First-principles data

Compound	Case	Method	Remark	Isotropic ⁶⁹Ga hyperfine coupling a [MHz]	Axial ⁶⁹Ga hyperfine coupling b (A∥ = a + 2b) [MHz]
monoclinic gallium(III) oxide	pair made of a silicon-for-gallium substitution and a titanium-for-gallium substitution, charge +1, spin 1/2, on the Ga site with 4 O at a mean 1.84 Å and the Ga site with 6 O at a mean 2.00 Å, about Cs symmetry, nucleus: Ga with 4 O at 1.83 to 1.87 Å, 3.46 Å from the atom with the most spin, mean of 2 alike	r2SCAN on HSE06 geometries	rough, as it's sensitive to the k-mesh; the isotropic part lacks core polarization; in a test radical the isotropic part was over 25% off the all-electron value	1.15	0.45